First-principles data

crystal, space group, theory, lowest optical phonon at the zone centre (negative if imaginary) [cm⁻¹]
Nb3SiC, "Cmcm, No. 63", PET-MAD-S 1.6 (machine-learned potential), 131.1